{"formula": "tellurium dioxide", "sg": "Pnma", "xc": "r2SCAN, of the electrons alone, at long wavelengths", "optical refractive index": 2.230, "birefringence": 0.605, "expt.": "TeO2 (amorphous): refractive index 2.2 (at 589 nm); TeO2 (tellurite, Pbca): size of the birefringence 0.35 (single crystal, at 671 nm)"}
{"formula": "KAu(IO3)4", "sg": "C2", "xc": "r2SCAN, of the electrons alone, at long wavelengths", "optical refractive index": 2.003, "birefringence": 0.308}
{"formula": "Sb2As2O3Cl6", "sg": "P-4", "xc": "r2SCAN+rVV10", "V/N [Å³ per atom]": 27}
{"formula": "NOCl", "sg": "Pnma", "xc": "HSE06+D3", "magnetic moment per atom [μ_B/atom]": 0.0}
{"formula": "TiOI", "sg": "Pmmn", "xc": "rev-vdW-DF2", "magnetic moment per atom [μ_B/atom]": 0.0}
{"formula": "Bi2MgTe4", "sg": "R-3m", "xc": "r2SCAN+rVV10", "effective electron mass m_n* in the direction of lowest mass [m0]": 0.21, "electron effective mass in the heaviest direction [m0]": 0.34, "m*_DOS,e [m0]": 0.61, "energy of the next band above the CBM at the same k-point, relative to the CBM [eV]": 0.48, "minimum interband spacing to the next-higher band over near-edge electron states [eV]": 0.36, "m_h* along the lightest direction [m0]": 0.43}
{"formula": "LiCa2Pt2", "sg": "Immm", "xc": "GGA-PBEsol", "V/N [Å³ per atom]": 20}
{"formula": "RbCuO", "sg": "Pnma", "xc": "r²SCAN", "electron band mass [m0]": 1.29}